Simulation summary

When K₂PdSe₂ (Cmc2₁, No. 36) is calculated with r2SCAN, the ε(0) is 9.2.
We ran PBEsol on NaCd₂GaSeS₃ (Cm, No. 8) and found that its ε(0) is 9.1.
We ran r²SCAN+D4 on SrO₂ (strontium peroxide) (Cmcm, No. 63) (under uniaxial strain of -3% in the [100] direction, other dimensions fixed) and found that its ε(0) is 6.3.
When NaLiNb₂O₆ (R3, No. 146) is calculated with r2SCAN, the ε(0) is 18.7.
We ran PBEsol on Cs₃BS₃ (P6₃/m, No. 176) and found that its ε(0) is 4.0.
When Rb₄CdP₂ (R3̄m, No. 166) is calculated with PBEsol (remark: doubtful), the ε(0) is 8.6.
When BaSr2ZnSi2O8 (P-3m1) (-2.25% biaxial strain in the (11-20) plane) is calculated with r2SCAN, the ε(0) is 17.8.
We ran PBEsol on In₂S₃ (indium sulfide) (C2/m, No. 12) (+1% (001) biaxial strain) (remark: doubtful) and found that its ε(0) is 29.3. In the lab, In2S3 (β, I41/amd) shows a static permittivity of 13.5 (300 K, n-type).
We ran r2SCAN on CaMgAsO4F (C2/c) (at 8 GPa) and found that its ε(0) is 9.3.
We ran r2SCAN on CaSiN₂ (calcium silicon nitride) (I4̄2d, No. 122) (P = 15 GPa) and found that its ε(0) is 11.6.
When LuScCu2O4 (P-3m1) is calculated with PBEsol, the ε(0) is 13.2.
We ran r2SCAN on ScGaZnO₄ (R3m, No. 160) and found that its ε(0) is 14.5.
When CaGa₂Te₄ (Cccm, No. 66) is calculated with r2SCAN (remark: doubtful), the ε(0) is 15.2.
We ran r2SCAN on Sc₃In₂GaN₆ (P3m1, No. 156) (shear strain of +1.12% between the [11̄00] and [0001] directions) and found that its ε(0) is 12.5.
We ran r2SCAN on Sb2O5 (Fdd2) (+2% biaxial strain in the (001) plane, other dimensions held) and found that its ε(0) is 9.0. When Sb2O5 (phase not stated) is measured, the static permittivity is 20 (anodic passive film on the metal).
When Ba₄SSe₃ (P4/mmm, No. 123) is calculated with PBEsol, the ε(0) is 14.6.
We ran r2SCAN on CsNbF₆ (cesium hexafluoroniobate) (R3̄m, No. 166) and found that its ε(0) is 6.0.
When CaWO4 (I41/a) (+2% uniaxial strain along [001]) is calculated with r2SCAN, the ε(0) is 10.3. In the lab, unstrained CaWO4 (I41/a) shows a static permittivity of 10 (ceramic, microwave frequency, sintered 1150 C).
When CaBiAsO₆ (P312, No. 149) (+1% biaxial strain parallel to (112̄0), zero out-of-plane strain) is calculated with PBEsol, the ε(0) is 12.7.
We ran r2SCAN on ScWN₃ (P2₁/m, No. 11) and found that its ε(0) is 20.0.
When BaAl₂Se₂Te₂ (Cccm, No. 66) is calculated with PBEsol, the ε(0) is 10.3.
We ran r2SCAN on Rb₂BeO₂ (Ibam, No. 72) and found that its ε(0) is 9.0.
We ran r2SCAN on SrLi2GeS2Se2 (C2) (+2% biaxial strain in the (001) plane) and found that its ε(0) is 10.2.
We ran PBEsol on Ca₂AgO₆I (R3, No. 146) (ε_[11̄00] = +3%, uniaxial) and found that its ε(0) is 9.6.
We ran r2SCAN on Fr₂NbSeCl₅ (I4mm, No. 107) (ε_[001] = +3%, uniaxial) and found that its ε(0) is 6.4.
We ran PBEsol on MgPbSeS (P1, No. 1) (remark: doubtful: it relaxed to a cell whose proportions differ from the given one's by over 8%) and found that its ε(0) is 37.3.
When Cs₂Na₂MgZnO₄ (C2, No. 5) is calculated with PBEsol, the ε(0) is 12.6.
When orthorhombic lanthanum yttrium oxide (Pnma, No. 62) is calculated with PBEsol, the ε(0) is 42.3. In experiments on LaYO3 (Pnma), the static permittivity is 29 (film, La2O3 and Y2O3 combined 1:1).
We ran PBEsol on Al₃GaO₄ (C2, No. 5) and found that its ε(0) is 10.8.
When Ga₄SiGeS₂ (I4̄, No. 82) is calculated with PBEsol (remark: doubtful), the ε(0) is 16.6.
When MgI₂ (magnesium iodide) (I4̄2d, No. 122) is calculated with PBEsol, the ε(0) is 5.3.
We ran PBEsol on CsLuSTe (R3m, No. 160) and found that its ε(0) is 14.1.